Simulation summary

Crystal & Symmetry & Functional & Result \\
\hline
Fe4Rh & I4/mmm & DFT-r2SCAN & ρ × λ (worst axis) 14.1 ×10⁻¹⁶ Ω m²; spin polarisation of the current 57 % \\
Ca$_3$Ni$_6$Sb$_4$As$_2$ & #71 & DFT-r2SCAN & ρ × λ (worst axis) 36.2 ×10⁻¹⁶ Ω m² \\
GaSn$_2$Ge & #122 & DFT-r2SCAN & ρ × λ (worst axis) 19.7 ×10⁻¹⁶ Ω m² \\
YPdPt$_2$Si$_2$ & #164 & DFT-r2SCAN & ρ × λ (worst axis) 96.8 ×10⁻¹⁶ Ω m² \\